formula, space group, theory, remark, result
NaNbS2, P63/mmc, HSE06 with spin–orbit coupling, -, "undoped Seebeck coefficient (a, 600 K) 1 μV/K"
Ca2S5Sb2, P2_1/c, HSE06 with spin–orbit coupling, -, undoped Seebeck coefficient (900 K) -262 μV/K
AgRhS2, P2_1/m, HSE06 with spin–orbit coupling, -, "undoped Seebeck coefficient (best conducting, 900 K) -660 μV/K; undoped Seebeck coefficient (second, 900 K) -701 μV/K; undoped Seebeck coefficient (third, 900 K) -692 μV/K"
Ba3S2Te, P-3m1, HSE06 with spin–orbit coupling, -, undoped Seebeck coefficient (900 K) -726 μV/K
D023 hafnium trialuminide, -, r²SCAN with spin–orbit coupling, "The undoped crystal's own electrons and holes change the coefficient by 10 μV/K or more up to 10²¹ per cm³ at 300 K, up to 10²¹ at 600 K and up to 10²¹ at 900 K, and the second set's often at heavier doping and lower temperature too. Those values, of which some even have their sign reversed, hang on the overlap, and on giving electrons and holes the same relaxation time", undoped Seebeck coefficient (600 K) -1 μV/K; undoped Seebeck coefficient (900 K) -3 μV/K
BK2NaP2, C2/m, r²SCAN with spin–orbit coupling, -, "undoped Seebeck coefficient (best conducting, 900 K) 483 μV/K; undoped Seebeck coefficient (second, 900 K) -942 μV/K; undoped Seebeck coefficient (third, 900 K) -712 μV/K"
SnWO4, Pnna, HSE06 with spin–orbit coupling, -, undoped Seebeck coefficient (900 K) -340 μV/K
Pb2O3, Cmcm, HSE06 with spin–orbit coupling, -, "undoped Seebeck coefficient (a, 900 K) -566 μV/K; undoped Seebeck coefficient (b, 900 K) -882 μV/K; undoped Seebeck coefficient (c, 900 K) -549 μV/K"
GeHgSe, C2/m, HSE06 with spin–orbit coupling, -, "undoped Seebeck coefficient (second, 600 K) -2 μV/K"
Ba2AgSi3, Fddd, r²SCAN with spin–orbit coupling, "The undoped crystal's own electrons and holes change the coefficient by 10 μV/K or more up to 10¹⁹ per cm³ at 300 K, up to 10²⁰ at 600 K and up to 10²¹ at 900 K, and the second set's often at heavier doping and lower temperature too. Those values, of which some even have their sign reversed, hang on the gap, and on giving electrons and holes the same relaxation time. r2SCAN usually makes a gap too narrow", "undoped Seebeck coefficient (a, 300 K) -20 μV/K"
ZnInGeAs3, Cm, HSE06 with spin–orbit coupling, -, "undoped Seebeck coefficient (third, 300 K) -439 μV/K; undoped Seebeck coefficient (third, 600 K) -270 μV/K; undoped Seebeck coefficient (third, 900 K) -190 μV/K"
BaCa2Bi2, P-3m1, HSE06 with spin–orbit coupling, -, "undoped Seebeck coefficient (c, 900 K) -24 μV/K"
Al5Mo, P6_322, r²SCAN with spin–orbit coupling, "The undoped crystal's own electrons and holes change the coefficient by 10 μV/K or more up to 10²¹ per cm³ at 300 K, up to 10²¹ at 600 K and up to 10²¹ at 900 K, and the second set's often at heavier doping and lower temperature too. Those values, of which some even have their sign reversed, hang on the overlap, and on giving electrons and holes the same relaxation time. HSE06 gives these bands no gap", "undoped Seebeck coefficient (c, 300 K) -5 μV/K"
As4Ca3In2, Pnnm, HSE06 with spin–orbit coupling, -, "undoped Seebeck coefficient (b, 900 K) -141 μV/K"
BaCaSi, P4/nmm, r²SCAN with spin–orbit coupling, "The undoped crystal's own electrons and holes change the coefficient by 10 μV/K or more up to 10¹⁸ per cm³ at 300 K, up to 10²⁰ at 600 K and up to 10²⁰ at 900 K, and the second set's often at heavier doping and lower temperature too. Those values, of which some even have their sign reversed, hang on the gap, and on giving electrons and holes the same relaxation time. r2SCAN usually makes a gap too narrow. HSE06 gives these bands a gap of 0.44 eV", "undoped Seebeck coefficient (c, 300 K) -13 μV/K"
AsGeSe, C2/m, HSE06 with spin–orbit coupling, -, undoped Seebeck coefficient (600 K) -110 μV/K; undoped Seebeck coefficient (900 K) -112 μV/K
AsSbTe3, C2/m, r²SCAN with spin–orbit coupling, "The undoped crystal's own electrons and holes change the coefficient by 10 μV/K or more up to 10¹⁸ per cm³ at 300 K, up to 10¹⁹ at 600 K and up to 10²⁰ at 900 K, and the second set's often at heavier doping and lower temperature too. Those values, of which some even have their sign reversed, hang on the gap, and on giving electrons and holes the same relaxation time. r2SCAN usually makes a gap too narrow. HSE06 gives these bands a gap of 0.35 eV", "undoped Seebeck coefficient (second, 600 K) 72 μV/K; undoped Seebeck coefficient (second, 900 K) -45 μV/K"
B2NiTa, Pnma, r²SCAN with spin–orbit coupling, "The undoped crystal's own electrons and holes change the coefficient by 10 μV/K or more up to 10²¹ per cm³ at 300 K, up to 10²¹ at 600 K and up to 10²¹ at 900 K, and the second set's often at heavier doping and lower temperature too. Those values hang on the overlap, and on giving electrons and holes the same relaxation time. r2SCAN can close a real gap. HSE06 gives these bands no gap", "undoped Seebeck coefficient (a, 300 K) 0 μV/K; undoped Seebeck coefficient (a, 600 K) -1 μV/K; undoped Seebeck coefficient (a, 900 K) -4 μV/K"
Bi2Ge3Te6, R-3m, HSE06 with spin–orbit coupling, -, "undoped Seebeck coefficient (a, 600 K) 103 μV/K; undoped Seebeck coefficient (a, 900 K) 68 μV/K; undoped Seebeck coefficient (c, 300 K) 613 μV/K; undoped Seebeck coefficient (c, 600 K) 501 μV/K; undoped Seebeck coefficient (c, 900 K) 389 μV/K"
monoclinic NiP2, C2/c, HSE06 with spin–orbit coupling, -, undoped Seebeck coefficient (600 K) -329 μV/K; undoped Seebeck coefficient (900 K) -256 μV/K
fibrous red P, P-1, r²SCAN with spin–orbit coupling, -, undoped Seebeck coefficient (900 K) 15 μV/K
Bi2S8Sn5, P-3m1, HSE06 with spin–orbit coupling, -, "undoped Seebeck coefficient (c, 300 K) 94 μV/K; undoped Seebeck coefficient (c, 600 K) 105 μV/K; undoped Seebeck coefficient (c, 900 K) 97 μV/K"
bismuth tungsten oxide (Bi2WO6), P4_2/mnm, HSE06 with spin–orbit coupling, -, undoped Seebeck coefficient (900 K) 10 μV/K
CaTe2, I4/mcm, HSE06 with spin–orbit coupling, -, "undoped Seebeck coefficient (a, 300 K) 12 μV/K"